* NbPt3S8 (P-3m1), on the lattice of NbSn3S8: HSE calculated energy band gap 0.00 eV